Calculated properties

- AgCd3InTeSe4 [Cm], neutral Ag vacancy, Ag-rich: r²SCAN+rVV10 formation energy E_f 0.80 eV
- TbHSe [P-6m2], neutral vacant Tb site, under terbium-rich conditions: r2SCAN formation energy E_f 7.65 eV
- La2OS2 [R-3m], neutral S vacancy, S-rich: r²SCAN+rVV10 formation energy E_f 4.23 eV
- GaIr4Fe2Li [Pmm2], neutral vacant Fe site, under iron-rich conditions: r2SCAN formation energy E_f 1.48 eV
- AlFeLi2O4 [C2221], neutral vacant O site, under oxygen-rich conditions: r²SCAN+U formation energy E_f 5.50 eV
- CdCs2Se2 [Ibam], neutral vacant Cd site, under cadmium-rich conditions: r²SCAN+rVV10 formation energy E_f 3.23 eV
- LiSbTe2 [P-3m1], neutral vacant Sb site, under antimony-rich conditions: r²SCAN+rVV10 formation energy E_f 1.17 eV
- Sn3CaTe4 [I4132], neutral vacant Ca site, under calcium-rich conditions: r2SCAN formation energy E_f 3.84 eV
- Zn14Ni2Si17P31 [P2], neutral vacant Zn site, under zinc-rich conditions: r2SCAN formation energy E_f 3.03 eV
- LuGaO3 [P63cm], neutral O vacancy, O-rich: r2SCAN formation energy E_f 5.18 eV
- scandium tellurate (Sc2TeO6) [P321], neutral vacant O site, under oxygen-rich conditions: r2SCAN formation energy E_f 3.49 eV
- ScGeSe [P4/nmm], neutral vacant Sc site, under scandium-rich conditions: r2SCAN formation energy E_f 5.23 eV